DFT results

- S on the Sc sublattice at the Σ5 (310)[001] symmetric tilt GB of Cu3Au-type Al3Sc, replacing scandium 0.9 Å from the grain-boundary plane, one solute atom for every 1.06 nm²: r2SCAN (remark: not checked against measurements; the solute relaxes over 1 Å off that site) solute segregation energy, referenced to a substitutional site in bulk Al3Sc (negative values favour segregation) -1.35 eV